{"formula": "AuCaSrBa2", "sg": "P4/mmm", "xc": "DFT (r2SCAN)", "spectral position of the reflectivity minimum [nm]": 400, "reflectance at the dip minimum [%]": 43}